| Compound | Symmetry | Case | Method | Volume [Å³ per atom] |
|---|---|---|---|---|
| triclinic In3TeSeS2 | P-1 | P-1 ordering, 80% unlike pairs | DFT (r2SCAN) | 25.3 |